DFT results

double perovskite Sr$_{2}$DyNbO$_{6}$, Dy-site Mg (MgDy), in the growth limit that most favours this defect by r2SCAN with HSE06 band edges => formation energy with the Fermi level at midgap -0.02 eV
IrPS in P2$_{1}$3, vacant Ir site (VIr), in the growth limit that most favours this defect by r2SCAN with HSE06 band edges (remark: further charges may be stable) => formation energy with the Fermi level at midgap 3.30 eV